First-principles data

PET-OMat-S (machine-learned potential) run on Ba2FeLi in R3m, no. 160 (remark: not the ground state; without LO-TO splitting) finished: ω_max(Γ) = 311 1/cm
DFT (PBEsol) run on YAlC in Cmcm, no. 63 finished: bulk modulus B_0 = 107 GPa
DFT (PBEsol) run on MgZn4S5 in R3m finished: m_e* = 0.18 m_e
HSE06+D3 run on TiSe2I2 in C2/m, no. 12 finished: min. optical phonon freq. at Γ (imag. as negative) = 48.79 1/cm
DFT (r2SCAN) run on NbMoCo6 in P4/mmm, no. 123 finished: DOS within ~0.2 eV of E_F = 0.858 states/eV per atom, electron spin polarization in an energy window around E_F = -53.04 %, maximum local spin moment = 1.644 μB
r2SCAN+D3(BJ) run on Tl2Ga2Se3Te in R3m, no. 160 (remark: without LO-TO splitting) finished: ω_max(Γ) = 285 1/cm
PET-OMat-S (machine-learned potential) run on HfNbMoN3 in P312, no. 149 finished: elastic constant C44 = 188.5 GPa, VRH Poisson's ratio = 0.270, polycrystalline longitudinal sound velocity = 6.917 km s⁻¹, shear sound speed (polycrystalline) = 3.882 km s⁻¹, elastic-constant Debye temperature T_D = 577.0 K
r2SCAN+rVV10 run on ordered W0.75Mo0.25S2 in P-6m2, no. 187 finished: min. optical phonon freq. at Γ (imag. as negative) = 17.48 1/cm